Ca2Ir2GaAl in C2/c, Au substituting for Ir, 1 in 8 / DFT-r2SCAN (remark: doubtful) / substitutional energy: -0.16 eV